{"formula": "ordered Sc0.5Al0.5N", "sg": "Cm, monoclinic", "case": "uniaxial [001] strain of +1.5%", "xc": "PET-OMat-S (machine-learned potential)", "energy relative to the unstrained cell [meV/atom]": 0.483, "uniaxial stress, positive in tension [GPa]": 0.910}
{"formula": "O6RuSr2Ti", "sg": "I4/m, tetragonal", "case": "biaxially strained by -0.5% in the (100) plane", "xc": "MACE-MPA-0 (machine-learned potential)", "energy relative to the unstrained cell [meV/atom]": 0.508, "mean in-plane stress, positive in tension [GPa]": -1.276}